Simulation summary

[r2SCAN+U] Ca2 Co11 O22 (space group P1, #1): G = 45 GPa, tensile modulus = 107 GPa
[r2SCAN+rVV10] I1 Pb1 Te4 Tl3 Zr1 (space group C2/c, #15): density ρ = 7.37 g cm⁻³, signed distance to the hull of all other phases (positive above) = 56 meV atom⁻¹, cohesive energy Ec = 3.38 eV atom⁻¹
[r2SCAN with the gap of HSE06, with independent particles] AlBO3 (space group P21/c): highest principal refractive index n_max (λ → ∞) = 1.71, single-oscillator energy E0 = 16.2 eV
[Boltzmann equation in the hybrid HSE06] Cu2In2Se3S (space group C2): HSE06 BTE fraction of phonon thermal conductivity arising from intermode tunneling at room temperature = 1.84 %, highest-to-lowest directional ratio of lattice thermal conductivity κl at room temperature obtained by solving the BTE with HSE06 = 1.15, min. principal κL (300 K, BTE, HSE06) = 5.29 W m⁻¹ K⁻¹, average phonon broadening relative to mode frequency at room temperature from the BTE with the HSE06 hybrid functional = 3.06 %, directionally averaged HSE06 κL at room temperature = 5.6 W m⁻¹ K⁻¹
[r²SCAN] Al1 Ir1 Mg1 S4 (space group Imma, #74): density ρ = 4.81 g cm⁻³, signed distance to the hull of all other phases (positive above) = 80 meV atom⁻¹, cohesive energy Ec = 4.50 eV atom⁻¹
[r²SCAN] Cu1 Li2 Sb1(221) surface (space group F4̄3m, #216) (remark: may be polar): surface energy γ = 0.6 J/m2
[r²SCAN] FeZn3 (space group Pmmn): maximum on-site magnetic moment = 2.72 Bohr magnetons, net magnetization = 0.00 T, spin polarization ratio at the Fermi energy (absolute value) = 0.00 %, lowest energy among non-FM spin configurations, referenced to FM = -49.4 meV per magnetic atom
[r²SCAN] Hf1 Li2 Mg1 N8 Y2 Zr3 (space group Cm, #8): cell volume per atom = 12 Å^3/atom
[HSE06] O9 Ta3 Y1 (space group P2₁/m, #11): theoretical Eg = 4.9 eV
[r²SCAN] B4 Hf1 O1 Sc2(011̄8) surface (space group R3̄m, #166): vacuum work function = 3.5 eV
[r2SCAN+rVV10] As3 P1 Sn3(100) surface (space group I2₁3, #199): surface energy γ = 0.6 J/m2
[HSE06] delafossite AgScO₂: cell volume per atom = 14 Å^3/atom
[r2SCAN, from the Fermi surface] Ni2GeSi (space group P21/m): ⟨ωp⟩ = 5.28 eV
[HSE06] As3 Ge1 Na1 Si2 (space group P6₃, #173): theoretical Eg = 0.5 eV
[r²SCAN] LiSc2Ni2CuSn2 (space group R3m): G = 55 GPa, tensile modulus = 142 GPa
[HSE06, on the structure from r2SCAN+U] CaMn(CO3)2 (space group R-3): high-frequency dielectric constant ε∞ = 2.78
[r2SCAN+rVV10] ordered CdGeAs₁.₅P₀.₅ (space group C2, #5): K0 = 67 GPa
[r²SCAN] Ac1 B3 O9 Ra3 (space group R3̄, #148): G = 28 GPa, tensile modulus = 72 GPa
[r²SCAN] TaW2B (space group Cmcm), (010) surface: vacuum work function = 5.1 eV
[r²SCAN] Mg2 N4 Si1 Th1 (space group P3₁21, #152): cell volume per atom = 13 Å^3/atom
[r²SCAN] Al1 Cu1 S1 Te1 (space group Cc, #9): cell volume per atom = 22 Å^3/atom
[r²SCAN] Na2BiSbSe4 (space group Cm): ΔHf = -0.8 eV atom⁻¹
[r2SCAN+rVV10] Co1 Ir2 S4(111) surface (space group Fd3̄m, #227): surface energy γ = 1.7 J/m2
[BEEF-vdW] Bi1 Ga2 Sb2 (space group Cmc2₁, #36): theoretical Eg = 0.1 eV